Computed values

* O₂PbS₂Sr₂ in #12: r²SCAN mean distance between the lead site and the 2 closest atoms 2.078 angstrom